Simulation summary

Task: estimate the HSE06-D3(BJ)//r²SCAN+rVV10 result for the ligand transfer F* + Ga(CH3)3 → CH3* + GaF(CH3)2, which hands CH3 to a top Si atom (originally bonded to 3 O and 1 F) on amorphous SiO2 with 4.1 F per nm² (1.45 nm² cell) (remark: not checked against measurements; one patch of a glass that a learned potential made; the surface is metastable, as it has a lower form).
Answer: binding energy of the reactant on the surface before reaction (negative if bound) -0.65 eV, reaction energy from the separated reactants to the separated products 0.04 eV, ΔE from separated reactants to adsorbed products, prior to desorption -0.52 eV and energy change on desorption of the gaseous product 0.56 eV